{"formula": "trigonal AgScSe2", "sg": "P-3m1", "case": "at 1 GPa", "xc": "PBEsol", "minimum optical phonon frequency ω_min at the Γ point (imaginary modes negative) [1/cm]": 67.35, "isotropic average of the lattice thermal conductivity tensor at 300 K [W m⁻¹ K⁻¹]": 1.393, "lattice thermal conductivity perpendicular to the c axis at 300 K [W m⁻¹ K⁻¹]": 1.504, "κ_L along the c axis at 300 K [W m⁻¹ K⁻¹]": 1.170, "κ_l,avg (300 K, no isotope scattering) [W m⁻¹ K⁻¹]": 1.396}
{"formula": "monoclinic InSbSeTe2", "sg": "C2/m", "case": "+3% uniaxial strain along [010]", "xc": "BEEF-vdW", "computed minimum direct energy gap [eV]": 0.264}
{"formula": "tetragonal Ge3Si11", "sg": "I-4m2", "xc": "r2SCAN", "remark": "without LO-TO splitting", "top zone-centre optical mode [1/cm]": 507}
{"formula": "Y2In2Se5S", "sg": "Cm", "case": "-1.5% uniaxial strain along [001]", "xc": "rVV10", "remark": "without LO-TO splitting", "top zone-centre optical mode [1/cm]": 265}
{"formula": "zinc blende boron nitride", "case": "+1.5% shear strain between [110] and [001]", "xc": "non-SCC DFTB (tight binding)", "energy difference ΔE with respect to the unstrained lattice [meV/atom]": 1.401, "shear stress τ [GPa]": 4.716}
{"formula": "Zr4SiGe3Te2Se2", "sg": "Fmm2", "xc": "HSE06", "energy relative to the composition-weighted average of Zr2Si2TeSe and Zr2Ge2TeSe in their P4mm forms [meV/atom]": 2.896}
{"formula": "tetragonal AgAlHg2Se4", "sg": "I-42m", "xc": "r2SCAN", "directional harmonic mean hole mass ⟨1/m_h*⟩⁻¹ [m₀]": 0.221}
{"formula": "Nb2Ru", "sg": "P-3m1", "xc": "HSE06", "heat of formation [eV atom⁻¹]": -0.38}
{"formula": "A15 V3Pt", "sg": "Pm-3n", "case": "-0.75% uniaxial strain along [110]", "xc": "HSE06", "average DOS within approximately ±0.2 eV of the Fermi level [states/eV per atom]": 0.931, "energy difference ΔE with respect to the unstrained lattice [meV/atom]": 0.673, "uniaxial stress (tension positive) [GPa]": -2.199}
{"formula": "tetragonal CsH4KRb2", "sg": "P4/mmm", "xc": "HSE06", "atomic volume [Å³/atom]": 27.9}
{"formula": "TaVPd10", "sg": "C2/m", "xc": "PBEsol", "remark": "without LO-TO splitting", "top zone-centre optical mode [1/cm]": 241}
{"formula": "tetragonal AgCo2Ni3", "sg": "P4/mmm", "case": "+1.5% biaxial strain in the (001) plane", "xc": "SevenNet-0 (machine-learned potential)", "atomic volume [Å³/atom]": 12.3}
{"formula": "rhombohedral As2Ga4InP3", "sg": "R3m", "case": "+1% uniaxial strain along [11-20]", "xc": "SevenNet-0+D3(BJ) (machine-learned potential)", "remark": "without LO-TO splitting", "top zone-centre optical mode [1/cm]": 356}
{"formula": "rhombohedral AgAu3Zn4", "sg": "R-3m", "case": "at 10 GPa", "xc": "PBEsol+D3(BJ)", "average DOS within approximately ±0.2 eV of the Fermi level [states/eV per atom]": 0.231}
{"formula": "rhombohedral calcium hexafluoroplumbate(IV)", "sg": "R-3", "xc": "PBEsol+D3", "remark": "doubtful: it relaxed to a cell whose proportions differ from the given one's by over 8%; without LO-TO splitting", "top zone-centre optical mode [1/cm]": 514}
{"formula": "PtCo2Cu3", "sg": "P-6m2", "xc": "r2SCAN", "atomic volume [Å³/atom]": 12.3}